NaYF4 in R-3m, No. 166, +1.5% uniaxial strain along [0001], other dimensions held / DFT (PBE) / ⟨d_NN⟩: 2.277 Å / shortest Y–neighbor distance in the first coordination shell: 2.158 Å / maximum distance from Y to its first-shell neighbors: 2.334 Å
ordered Ge0.4Si0.6 in R-3m, No. 166, +4.5% biaxial strain in the (11-20) plane, other dimensions held / DFT (PBE) / ⟨d_NN⟩: 2.466 Å / shortest Si–neighbor distance in the first coordination shell: 2.446 Å / maximum distance from Si to its first-shell neighbors: 2.523 Å
La2LuAlO6 in C2/m, No. 12, -3.6% uniaxial strain along [010], other dimensions held / r2SCAN meta-GGA / ⟨d_NN⟩: 2.016 Å / shortest O–neighbor distance in the first coordination shell: 1.870 Å / maximum distance from O to its first-shell neighbors: 2.374 Å
ordered PtSe0.25S1.75, atomically thin sheet, +1% biaxial strain in its plane / r2SCAN meta-GGA / ⟨d_NN⟩: 2.405 Å / thickness between the outermost atoms: 2.629 Å / shortest Se–neighbor distance in the first coordination shell: 2.500 Å / maximum distance from Se to its first-shell neighbors: 2.500 Å
CoGe in P2_13, No. 198, on the lattice of CoSi / DFT (PBE) / ⟨d_NN⟩: 2.319 Å / mean Ge-site bond distance (CN = 13): 2.545 Å
orthorhombic MgGeN2, +3% biaxial strain in the (100) plane, other dimensions held / DFT-LDA / ⟨d_NN⟩: 1.929 Å / shortest N–neighbor distance in the first coordination shell: 1.871 Å / maximum distance from N to its first-shell neighbors: 2.147 Å
WZ GaAs, +2% biaxial strain in the (10-10) plane, other dimensions held / DFT (PBEsol) / ⟨d_NN⟩: 2.468 Å / shortest Ga–neighbor distance in the first coordination shell: 2.468 Å / maximum distance from Ga to its first-shell neighbors: 2.502 Å
TbLaTe6, sheet, +0.8% biaxial strain in its plane / DFT (PBEsol) / ⟨d_NN⟩: 3.136 Å / thickness between the outermost atoms: 9.124 Å / shortest Te–neighbor distance in the first coordination shell: 3.084 Å / maximum distance from Te to its first-shell neighbors: 3.357 Å